With a collision-limit estimate on ωB97M-V//PBE0-D3(BJ), we obtain for the gas-phase reaction [ZnH(SH)]2 → 2 ZnH(SH) (remark: not checked against measurements) a log10 of an upper bound on the high-pressure rate constant in s⁻¹ (200 °C) of 8.7, a log10 of an upper bound on the high-pressure rate constant in s⁻¹ (300 °C) of 10.3 and a log10 of an upper bound on the high-pressure rate constant in s⁻¹ (400 °C) of 11.4.

With a collision-limit estimate on r2SCAN-D4//PBE0-D3(BJ), we obtain for the gas-phase reaction TiCl2(OH)2 → TiCl2(OH) + OH (remark: not checked against measurements) a log10 of an upper bound on the high-pressure rate constant in s⁻¹ (200 °C) of -31.3, a log10 of an upper bound on the high-pressure rate constant in s⁻¹ (300 °C) of -22.8 and a log10 of an upper bound on the high-pressure rate constant in s⁻¹ (400 °C) of -16.8.